| formula | space group | case | method | nearest-neighbor Bi-Zn distance (charge state -1) [Å] | bismuth displacement from the lattice site in the -1 charge state [Å] |
|---|---|---|---|---|---|
| MgZn7Se8 | F-43m | Bi on Se's site, an ordered alloy, on the 16e site with 4 Zn neighbours at a mean 2.47 Å | hybrid DFT (HSE06) | 2.58 | 0.01 |